Q: What does r²SCAN on HSE06 geometries give for a Ta_Zr-Sc_Zr pair in baddeleyite (ZrO2) (charge -1, spin 1/2, about C1 symmetry, nucleus: Sc with 7 O at 2.07 to 2.36 Å, part of the defect, 3.27 Å from the atom with the most spin) (remark: not checked against measurements)?
A: The ⁴⁵Sc quadrupolar coupling constant C_Q is -9.80 MHz.

Task: estimate the DD-PBE0 on HSE06 geometries result for a V_C-Sc_Si pair in 4H-SiC (4H polytype, charge -2, spin 1/2, on the hexagonal site of C and the quasi-cubic site of Si, about Cs symmetry, nucleus: Sc with 4 C at 2.18 to 2.95 Å, part of the defect and with the most spin) (remark: not checked against measurements).
Answer: ⁴⁵Sc quadrupolar coupling constant C_Q -1.42 MHz